Computed values

ordered Hf₀.₅Zr₀.₅O₂ in P4̄m2, No. 115, under biaxial strain of +2.4% in the (001) plane
functional: PET-OMat-S (machine-learned potential)
mean atomic volume: 11.8 Å^3/atom

AuCd₃ in Pm3̄m, No. 221
functional: DFT-PBEsol
elastic stiffness constant C44: 10.91 GPa
ν_VRH: 0.431
longitudinal acoustic velocity (polycrystalline average): 3.031 km s⁻¹
polycrystalline transverse sound velocity: 1.057 km s⁻¹
elastic Debye temperature θD: 133.7 K

Hf3ZrO8 in I-42m
functional: DFT-PBEsol
remark: doubtful
directionally averaged hole effective mass (harmonic mean): 1.273 m₀

W3Cu in P2/m, on the lattice of W3Ag
functional: SCAN
calculated bandgap energy: 0.00 eV